Calculated properties

| Crystal | Space group | Case | Theory | Remark | Result |
|---|---|---|---|---|---|
| cleavage of hydrogen from surface-bound SiHCH3, with SiCH3 and H both staying adsorbed, on TaSi2(10-12) terminated by silicon | - | - | harmonic transition-state theory on optB88-vdW//rev-vdW-DF2 | the same calculation in rev-vdW-DF2 missed its lab check on barriers; the surface itself rearranges | log₁₀ of the forward rate constant k_f (s⁻¹) at 200 °C 11.2; log₁₀ of the forward rate constant k_f (s⁻¹) at 300 °C 11.5; log₁₀ of the forward rate constant k_f (s⁻¹) at 400 °C 11.8 |
| amorphous Si3N4 with 4.3 NH2 and 4.3 NH per nm², carrying the product of RuO4 → RuO4* (with new covalent bonds) | - | reaction RuO2(μ-O)2* + H2 → (RuO2(μ-O)2·H2)* (with its H-H bond parted), 1.16 nm² supercell | rev-vdW-DF2//r2SCAN+rVV10 | not checked against measurements; a spin crossing wasn't calculated; its edge-sharing tetrahedra may be unusually reactive; one patch of a glass that a learned potential made; the precursor's own reaction is doubtful; the slab has a lower form | activation barrier relative to the adsorbed state 0.54 eV; E_TS relative to the separated reactants 0.45 eV |
| fcc Cu(110) roughened by a compact island of about half a monolayer of its own atoms | - | 108 Å² surface cell | r2SCAN + Boltzmann transport | this method missed its lab check | surface diffuseness 1 − p (0 = fully specular) 0.329; excess resistivity × film thickness per surface, thick-film limit, mean over current directions 4.33 μΩ cm nm; one surface's contribution to (ρ − ρ_0)d in a thick film with current along [1-10] 3.03 μΩ cm nm; one surface's contribution to (ρ − ρ_0)d in a thick film with current along [001] 5.63 μΩ cm nm |
| threefold-coordinated Si atom with one dangling bond and three O neighbours, near the interface between SiO2 and Si0.75Ge0.25(001) strained to the Si lattice | - | 3.6 Å into the amorphous SiO2 from interface 2, total charge 0, reaction: Si-H + H2O → Si-OH + H2 | HSE06 + transition-state theory with a kT/h prefactor | one path at one site in one model; an end point may not be fully relaxed; the path dips below its start; not checked against measurements | log10 k_f (k_f in s⁻¹, ZPE-corrected) at 125 °C -4.8; log10 k_f (k_f in s⁻¹, ZPE-corrected) at 400 °C 2.7 |
| gas-phase reaction AlH2(CH3) → AlH2 + CH3 | - | - | optB88-vdW//PBE0-D3(BJ) | not checked against measurements | enthalpy of reaction at 298 K 325.6 kJ mol⁻¹ |
| polar orthorhombic (Pca21) HfO2 with In on 12.5% of the cation sites and compensating vacancies on 3.12% of the O sites | - | stress-free, one quasi-random Hf28In4O62 cell, uniform polarization reversal with oxygen crossing the cation planes, through Pbcm | r2SCAN+rVV10 | - | volume per cation at the transition state 32.95 Å³; calculated VBM–CBM gap (at the transition state) 3.64 eV |
| gas-phase ion-pair formation e⁻ + tBuOH → (CH3)2COH⁺ + CH3⁻ + e⁻ | - | parent molecule: tert-butanol | CCSD(T)//ωB97X-D3(BJ) | not checked against measurements | thermodynamic threshold (T = 0 K) 9.78 eV |
| bare amorphous HfO2 surface | - | reaction Hf* + NbF5(g) → [1 Nb in Hf's place, with 1 F adsorbed]* + HfF4(g) at a top Hf atom (originally bonded to 5 O), 1.19 nm² surface cell | RPBE//r2SCAN+rVV10 | not checked against measurements; one patch of a glass that a learned potential made | energy of reaction for the conversion -1.05 eV |
| ordered ZnSe0.25S0.75 | P-43m | antimony replacing selenium (Sb_Se), atomically ordered alloy | DD-RSH-CAM | - | distance between Sb and its nearest neighbor S in the +5 charge state 2.44 Å; magnitude of the Sb displacement from its lattice site for defect charge +5 1.93 Å; distance between Sb and its nearest neighbor Zn in the +1 charge state 2.61 Å; magnitude of the Sb displacement from its lattice site for defect charge +1 0.05 Å; distance between Sb and its nearest neighbor Zn in the 0 charge state 2.55 Å; magnitude of the Sb displacement from its lattice site for defect charge 0 0.03 Å |
| aqueous cleavage of the Si-O bond of Si(OH)-O at a corner of the cube Si8O12, whose other corners bear H (a cluster model of SiO2) by water | - | 3 additional explicit water molecules, pure water, associative mechanism | ωB97M-V/C-PCM//B3LYP-D4 | this method missed its lab check; the change with temperature is unreliable | log10(k_Eyring/s⁻¹) per bond at 80 °C in pure water -4.0; log10(k_Eyring/s⁻¹) per bond at 160 °C in pure water -2.6 |
| 4H-SiC | P6_3mc | tungsten replacing silicon (W_Si), 4H polytype, charge 0, spin 1, on the quasi-cubic site of Si, about C3v symmetry, nucleus: C with 3 Si at 1.87 to 1.88 Å and 1 W at 2.07 Å, 2.07 Å from the atom with the most spin | HSE06 | - | smallest-magnitude principal component of the carbon-13 HFC tensor -15.2 MHz; ¹³C hyperfine principal value A_2 (intermediate in magnitude) -15.2 MHz; largest-magnitude principal value of the ¹³C hyperfine tensor -16.0 MHz; core spin-polarisation contribution to the ¹³C Fermi contact term 0.86 MHz |
| Ru(0001) (clean) | - | band of the skeletal bend at CH bonded to two C and Ru (mixed with the skeletal bend at C bonded to two C and N; 2 modes per cell) at the reacting site after the step aniline → NHPh* + H* (aniline dissociates at a bond to H), cell area 1.0 nm² | r2SCAN+rVV10 | the product may have lower forms | participation of the named motion in the band 44 % |
| the reaction CH3CHCHCH2* → CH2CHCHCH2* + H* on Rh(211) | - | - | rev-vdW-DF2 | not checked against measurements | reaction energy at infinite separation of the adsorbed species -0.36 eV |
| *AlHI2 → *AlI2 + *H on the Al/Ir-terminated IrAl(110) facet | - | - | harmonic transition-state theory on optB88-vdW//rev-vdW-DF2 | the same calculation in rev-vdW-DF2 missed its lab check on barriers; a bond is so stretched that an adsorbate may be little more than its pieces | log₁₀ of the forward rate constant k_f (s⁻¹) at 200 °C 11.4; log₁₀ of the forward rate constant k_f (s⁻¹) at 300 °C 11.8; log₁₀ of the forward rate constant k_f (s⁻¹) at 400 °C 12.0 |
| amorphous In-Ga-Zn-O (In:Ga:Zn = 4:2:3) | - | In atom (bonded to 5 O at 2.05 to 2.35 Å), sample 6, generated by quenching, no defect introduced | LAK on r2SCAN geometries | such values missed their lab check, which had only other elements; a learned potential made the glass | nuclear quadrupole interaction constant C_Q(¹¹⁵In) -202 MHz |
| gas-phase dissociative electron attachment e⁻ + AsH2(iPr) → AsH2 + iPr⁻ | - | - | ωB97M-V//ωB97X-D3(BJ) | not checked against measurements | thermodynamic threshold (T = 0 K) 2.72 eV |
| gas-phase dissociation SbCl2(OEt) → SbCl2 + OEt | - | - | CCSD(T)//ωB97X-D3(BJ) | not checked against measurements; a structure keeps a stray imaginary mode | bond dissociation energy D_0 3.24 eV |
| wurtzite ZnO with Ca on 33.3% of the cation sites | - | stress-free, one quasi-random Zn32Ca16O48 cell | LDA | not checked against measurements | piezoelectrically stiffened longitudinal sound velocity along the c axis 5.89 km s⁻¹ |
| SiO2 on (111) silicon | - | interstitial H (charge -1; 6.0 Å into the amorphous SiO2 from the interface; nearest its centre are H at 0.0 Å, Si at 1.5 Å and O at 2.2 Å) in a stack | PBEsol on HSE06 geometries | atoms' shifts narrowly missed their lab check; one small model of the interface | defect-induced ΔE_B(O 1s) (initial state, one atom 3.0 Å from the defect center, 3rd highest of 3 distinct values there) -1.55 eV; defect-induced initial-state O 1s binding-energy shift for one atom 3.0 Å from the defect center (2nd highest value among 3 site types at that distance) -0.72 eV; initial-state O 1s core-electron binding energy shift (ΔCEBE) induced by the defect on one atom lying 3.0 Å from its centre, the highest in value of 3 classes at that radius -0.66 eV; initial-state Si 2p BE with the defect minus that without it, for one atom 3.4 Å from the defect center -0.57 eV; initial-state O 1s BE with the defect minus that without it, for one atom 3.4 Å from the defect center -0.43 eV; defect-induced Si 2p core-level binding energy shift (initial-state approximation, single atom at 3.6 Å from the defect centre, lower-valued of 2 groups there) -0.58 eV |
| amorphous Si2N2O slab bearing NH2 (1.7 nm⁻²), OH (3.4 nm⁻²) and NH (3.4 nm⁻²) | - | reaction N-H* + Ge2H6 → N-GeH2(GeH3)* + H2, 1.18 nm² supercell | ωB97M-V//r2SCAN+rVV10 | r2SCAN+rVV10 missed its lab check on barriers; its edge-sharing tetrahedra may be unusually reactive; one patch of a glass that a learned potential made; the slab has a lower form | activation barrier relative to the adsorbed state 1.98 eV; E_TS relative to the separated reactants 1.43 eV |
| gaseous RuOI | - | name: iodooxoruthenium | ωB97M-V//ωB97X-D3(BJ) | not checked against measurements; a ground state's spin is unsure; probably a little low, as the bonds to iodine come out too short | electron affinity (vertical) 2.25 eV |
| gas-phase dipolar dissociation e⁻ + SnCl4(PH3) → SnCl4⁻ + PH3⁺ + e⁻ | - | - | r2SCAN-D4//ωB97X-D3(BJ) | not checked against measurements | thermodynamic threshold (T = 0 K) 7.22 eV |
| the gas-phase dissociative electron attachment e⁻ + CH2ClI → CHClI + H⁻ | - | - | PBE0-D3(BJ)//ωB97X-D3(BJ) | not checked against measurements | thermodynamic threshold (T = 0 K) 3.32 eV |
| Al(N(CH3)2)F2 adsorbate on a γ-TiAl(110) slab with a terminating Al layer | - | - | detailed balance with unit sticking on RPBE//rev-vdW-DF2 | the same calculation in rev-vdW-DF2 missed its lab check on binding energies | desorption rate constant at 200 °C, log10(k/s⁻¹) 1.9; desorption rate constant at 300 °C, log10(k/s⁻¹) 4.7; desorption rate constant at 400 °C, log10(k/s⁻¹) 6.7 |
| gaseous Ni(Me-amd)2 | - | Me-amd: N,N'-dimethylacetamidinate | r2SCAN-D4//PBE0-D3(BJ) | - | energy of the triplet relative to the singlet 34.4 kJ/mol |
| the gas-phase reaction HN(CH3)2 + cyclo[OSiH2OSiH2OSiH2OSiH2] → CH3N(CH3)SiH2OSiH2OSiH2OSiH2OH | - | second reactant: a molecular model of a siloxane ring of four Si; surface modeled: silica | r2SCAN-D4//ωB97X-D3(BJ) | not checked against measurements | enthalpy barrier at 298 K with respect to the free reactants on the singlet potential energy surface 77.5 kJ mol⁻¹ |
| cleavage of hydrogen from surface-bound CH3CCH, with CH3CC and H both staying adsorbed, on Mo3Si(110) terminated by silicon | - | - | rev-vdW-DF2 | - | carbon-hydrogen distance in the activated complex (bond being broken) 1.67 Å; absolute value of the transition-state imaginary frequency, frozen slab 713 cm^-1; net atomic Bader charges summed over the adsorbate in the transition state -1.77 e; ΔE_ZPE‡ for the forward reaction -0.14 eV |
| amorphous InGaZnO4 generated with a cooling rate of 3 K/ps | - | O atom (bonded to 2 In and 1 Ga; 3.09 Å from the defect) at interstitial H (charge +1; as a hydroxyl; nearest metals Zn at 2.6 Å, Ga at 2.6 Å, Zn at 2.7 Å, In at 2.8 Å and In at 3.2 Å) | r²SCAN | such values missed their lab check; a learned potential made the glass; includes a lasting rearrangement of the glass | ¹⁷O quadrupole coupling C_Q (eQV_zz/h) 4.81 MHz; EFG asymmetry parameter η 0.28 |
| reactant complex of the gas-phase abstraction Ru(C6H6)(chd) + Cl → Ru(cyclo[CH2CHCHCHCHCH])(C6H6) + HCl | - | doublet; chd: 1,3-cyclohexadiene | r2SCAN-D4//ωB97X-D3(BJ) | not checked against measurements | enthalpy change from the free reactants at 298 K -182.8 kJ mol⁻¹ |
| bare silicon (001) surface with a 2×1 reconstruction | - | band of the P-H stretch of PH2 bonded to Ge (one mode per cell) at the reacting site after the step PH3(g) → PH2* + H* (at the two atoms of one dimer (bare Ge and bare Ge)), cell area 2.4 nm² | PBEsol | the product may have lower forms | wave number (harmonic) 2253 cm^-1 |
| the reaction CH3CH(CH3)NCHCHNC(CH3)CH3* → CH3CH(CH3)NCHCHNC(CH2)CH3* + H* on Ni/Si-terminated NiSi(111) | - | - | RPBE//rev-vdW-DF2 | the surface itself rearranges | activation energy from the adsorbed reactant 0.78 eV |
| polar orthorhombic ZrO2 | - | tantalum replacing zirconium (Ta_Zr) | r2SCAN with HSE06 band edges | this method missed its lab check on levels | ZPL energy for hole capture by the 0 charge state 4.64 eV; Franck–Condon relaxation energy on hole trapping by the 0 charge state 0.75 eV; ⟨ħω⟩ (h⁺ capture, initial q = 0) 77 meV; lower bound on the electron–phonon coupling strength (Huang–Rhys S) for hole capture at defect charge 0 9.8; classical barrier height E_b for nonradiative h⁺ capture at q = 0 5.01 eV; photoluminescence linewidth at 300 K for recombination of a valence-band hole with the defect in charge state 0 0.60 eV |